ordered SrAuSi0.5Ge0.5 [Pmm2, no. 25] | PET-OMat-S (machine-learned potential) | energy of formation: -0.67 eV per atom
Mg2Pb3S4Se [Imm2, no. 44] | GGA-PBEsol | energy of formation: -0.83 eV per atom
C2Ge5Si5 [P3m1] | GGA-PBE | energy of formation: 0.35 eV per atom
Mn6RuPdN2 [P4/mmm, no. 123] | GGA-PBEsol (remark: doubtful: it includes the strain energy of another functional's geometry) | energy of formation: -0.26 eV per atom
Sn6S3Se2Te [P4/mmm, no. 123] | GGA-PBE | energy of formation: -0.35 eV per atom
YAgMnO4 [Pbcm, no. 57] | PBE+U | energy of formation: -2.19 eV per atom
LaYO3 [P-3m1, no. 164] | AM05 (remark: doubtful: it includes the strain energy of another functional's geometry) | energy of formation: -3.60 eV per atom
MgZnNF [P-6m2] | PET-MAD-S 1.6+D3(BJ) (machine-learned potential) | energy of formation: -1.48 eV per atom
ordered SnS0.25Te1.75 [P3m1, no. 156] | MACE-MPA-0 (machine-learned potential) (remark: doubtful: it includes the strain energy of another functional's geometry) | energy of formation: -0.06 eV per atom
ordered Sc0.5Al0.5N [R-3m, no. 166] | MACE-MPA-0+D3(BJ) (machine-learned potential) | energy of formation: -1.71 eV per atom
ZrNb3O8 [Cm, no. 8] | GGA-PBE | energy of formation: -2.71 eV per atom
B6N5As [Cm] | SCAN (remark: doubtful: it includes the strain energy of another functional's geometry) | energy of formation: -0.67 eV per atom